Calculated properties

## orthorhombic Sb2Se3 [Pnma], Ag on Sb's site, on the 4c site with 6 Se neighbours at a mean 2.95 Å
HSE results
remark: this charge state isn't settled
distance between Ag and its nearest neighbor Se in the -2 charge state: 2.68 angstrom
off-centre displacement of the Ag atom at charge -2: 0.67 angstrom
distance between Ag and its nearest neighbor Se in the -4 charge state: 2.72 angstrom
off-centre displacement of the Ag atom at charge -4: 0.44 angstrom